## a-InGaZnO4, O atom (neighbours Ga at 1.86 Å (which has 3 O), In at 2.18 Å (5 O), In at 2.19 Å (5 O); 3.08 Å from the defect) at an O vacancy (charge +1; the missing O was bonded to 1 In, 1 Ga and 1 Zn; nearest metals Ga at 1.7 Å, Zn at 2.1 Å, In at 2.4 Å, Zn at 3.0 Å and Ga at 3.5 Å)
HSE06 on r2SCAN geometries results
remark: not checked against measurements; a learned potential made the glass; this form is never the stable one in HSE06
¹⁷O a_iso: -56.1 MHz
principal ¹⁷O hyperfine coupling constant of smallest magnitude: -44.9 MHz
intermediate-magnitude ¹⁷O A-tensor principal component: -45.2 MHz
principal ¹⁷O hyperfine coupling constant of largest magnitude: -78.1 MHz